DFT results

With PBEsol, we obtain for trigonal NbWMn4 in P-3m1 ((0001) biaxial strain, ε = +3%) (remark: doubtful: the average over energy may be far from the value at the Fermi level itself, and can even change the other way) a density of states N(E) averaged over approximately E<sub>F</sub> ± 0.4 eV of 1.448 states/eV per atom.
With HSE06, we obtain for MgTiRh<sub>4</sub>Zn<sub>2</sub> in P4/mmm (P4/mmm atomic arrangement with 67% mixed pairs) a density of states N(E) averaged over approximately E<sub>F</sub> ± 0.4 eV of 0.296 states/eV per atom.
With PBEsol, we obtain for SrV<sub>2</sub>O<sub>4</sub> in Cmcm (cell parameters taken from CaV<sub>2</sub>O<sub>4</sub>) a density of states N(E) averaged over approximately E<sub>F</sub> ± 0.4 eV of 0.472 states/eV per atom, a polycrystalline shear modulus in the Voigt-Reuss-Hill approximation of 135.1 GPa, a VRH Young's modulus of 345.8 GPa, a polycrystalline Poisson's ratio ν (Hill average) of 0.280, a polycrystalline longitudinal sound velocity of 8.530 km s⁻¹ and an isotropic aggregate V<sub>S</sub> of 4.713 km s⁻¹.
With SOGGA, we obtain for NiAg<sub>8</sub>In<sub>5</sub> in Amm2 (biaxially strained by -1.5% in the (001) plane) a density of states N(E) averaged over approximately E<sub>F</sub> ± 0.4 eV of 0.336 states/eV per atom.
Calculations on Ba<sub>3</sub>Ta<sub>2</sub>CrO<sub>9</sub> in P-3m1 (+2% uniaxial deformation along [0001], cell otherwise fixed) with HSE06 yield a density of states N(E) averaged over approximately E<sub>F</sub> ± 0.4 eV of 0.111 states/eV per atom, a spin polarization around the Fermi energy of -88.41 % and a maximum site-projected spin moment of 2.459 μB.
Calculations on TaV<sub>2</sub>Mo<sub>3</sub> in I4/mmm with PBEsol yield a density of states N(E) averaged over approximately E<sub>F</sub> ± 0.4 eV of 0.794 states/eV per atom, a polycrystalline shear modulus in the Voigt-Reuss-Hill approximation of 76.40 GPa, a VRH Young's modulus of 207.4 GPa, an elastic modulus C<sub>11</sub> of 339.2 GPa, an elastic modulus C<sub>12</sub> of 221.1 GPa and an elastic modulus C<sub>13</sub> of 163.4 GPa.
Calculations on MnCr<sub>2</sub>GeS<sub>6</sub> in R3 (R3 atomic arrangement with 100% mixed pairs) with PBEsol yield a density of states N(E) averaged over approximately E<sub>F</sub> ± 0.4 eV of 0.462 states/eV per atom, a spin polarization around the Fermi energy of -58.40 % and a maximum site-projected spin moment of 2.567 μB.
Calculations on MnCo<sub>4</sub>Te<sub>6</sub> in R-3 (biaxially strained by -1% in the (0001) plane) with HSE06 (remark: not the ground state) yield a density of states N(E) averaged over approximately E<sub>F</sub> ± 0.4 eV of 0.311 states/eV per atom, a spin polarization around the Fermi energy of 50.83 % and a maximum site-projected spin moment of 4.224 μB.